DFT results

RbLiS (P-6m2)
functional: r2SCAN meta-GGA
formation energy: -1.34 eV per atom